tetragonal BaSrHfSnO6 (space group P42/m) by DFT (PBEsol) (remark: doubtful: it includes the strain energy of another functional's geometry) => energy relative to the I-4 order 1.522 meV/atom
orthorhombic ZnGa2S4 (space group Ama2) by PBE0 (remark: doubtful: it includes the strain energy of another functional's geometry) => energy relative to the I-4 order 21.09 meV/atom
tetragonal SrCaZrTiO6 (space group P-421m) by r2SCAN meta-GGA => energy relative to the I-4 order 4.324 meV/atom
orthorhombic Cu2InGaSe4 (space group Aem2) by rSCAN (remark: doubtful: it includes the strain energy of another functional's geometry) => energy relative to the I-4 order 34.29 meV/atom
GaAl2BN4 (space group Aem2) by DFT (PBE) => energy relative to the I-4 order 1.191 meV/atom
orthorhombic Mg2SnSiN4 (space group Aem2) by LAK (remark: doubtful: it includes the strain energy of another functional's geometry) => energy relative to the I-4 order 45.16 meV/atom
orthorhombic Ag2PbGeS4 (space group Ama2) by PET-MAD-S 1.6 (machine-learned potential) => energy relative to the I-4 order 60.38 meV/atom
orthorhombic Sn2Ge5Si (space group Ama2) by SevenNet-l3i5+D3(BJ) (machine-learned potential) => energy relative to the I-4 order 9.156 meV/atom
ZnGa2Se4 (space group Ama2) by optB86b-vdW (remark: doubtful: it includes the strain energy of another functional's geometry) => energy relative to the I-4 order 17.00 meV/atom
triclinic InGaAl2N4 (space group P1) by DFT (PBE) => energy relative to the I-4 order 5.819 meV/atom
orthorhombic CdIn2S4 (space group Ama2) by r2SCAN meta-GGA => energy relative to the I-4 order 20.30 meV/atom
orthorhombic Ag2CdSiSe4 (space group Fmm2) by MACE-MPA-0 (machine-learned potential) => energy relative to the I-4 order 9.712 meV/atom
AgCuIn2Se4 (space group Fmm2) by PET-OMat-S (machine-learned potential) => energy relative to the I-4 order -0.577 meV/atom
Ag2CdGeSe4 (space group P1) by PBE+D3(BJ) => energy relative to the I-4 order 9.683 meV/atom
orthorhombic ZnGa2Te4 (space group Ama2) by DFT (PBE) => energy relative to the I-4 order 13.38 meV/atom
Ga4NPAs2 (space group Ama2) by GFN1-xTB (tight binding) => energy relative to the I-4 order 2.669 meV/atom
orthorhombic Ag2InGaTe4 (space group Fmm2) by PET-OMat-S (machine-learned potential) => energy relative to the I-4 order 11.94 meV/atom
triclinic WZrS4 (space group P1) by DFT (PBEsol) (remark: doubtful: it includes the strain energy of another functional's geometry) => energy relative to the I-4 order -49.18 meV/atom
orthorhombic LiCuGa2S4 (space group Aem2) by DFT (PBEsol) => energy relative to the I-4 order 42.80 meV/atom
orthorhombic In2GaAlN4 (space group Ama2) by GFN1-xTB (tight binding) => energy relative to the I-4 order 24.34 meV/atom
orthorhombic CdIn2Se4 (space group Ama2) by DFT (PBEsol) => energy relative to the I-4 order 17.08 meV/atom
BaSrZrTiO6 (space group P4/n) by LAK (remark: doubtful: it includes the strain energy of another functional's geometry) => energy relative to the I-4 order -5.899 meV/atom
In4PAsSb2 (space group Fmm2) by DFT-LDA => energy relative to the I-4 order 18.89 meV/atom
triclinic CdIn2Te4 (space group P1) by PET-MAD-S 1.6 (machine-learned potential) => energy relative to the I-4 order 10.97 meV/atom